* β-Si3N4(0001) with mixed OH/NH termination (6.0 and 6.0 groups per nm², respectively), reaction O-H* + Hf(NMe2)4 → O-Hf(NMe2)3* + HNMe2 (Hf(NMe2)4 = tetrakis(dimethylamido)hafnium) at a full inhibitor layer of (dimethylamino)trimethylsilane (bound by SiMe3(NMe2) + H* → SiC3H9* + C2H7N; 2.0 per nm²), less one molecule per cell,, surface cell area 1.50 nm²: r2SCAN+rVV10 (remark: not checked against measurements; from a constrained structure, not a true saddle; the slab has a lower form) transition-state energy relative to the separated reactants -1.19 eV, E_TS − E_IS, with the adsorbed state as initial state (IS) 0.17 eV, transition-state destabilization by the inhibitor (positive if raised), inhibited minus uninhibited surface at their respective best sites -0.24 eV
* a-SiO2 (4.1 OH/nm²), reaction [C2H2N3]* + Ru(EtCp)2 → EtCp* + [C2H2N3]Ru(EtCp) (Ru(EtCp)2 = bis(ethylcyclopentadienyl)ruthenium) at a full inhibitor layer of 1,2,4-triazole (bound by triazole + OH* → C2H2N3* + H2O; 3.4 per nm²), surface cell area 1.45 nm²: r2SCAN+rVV10 (remark: not checked against measurements; a higher saddle may lie on the way; from a constrained structure, not a true saddle; one patch of a glass that a learned potential made; the slab has a lower form) transition-state energy relative to the separated reactants 2.38 eV, E_TS − E_IS, with the adsorbed state as initial state (IS) 3.17 eV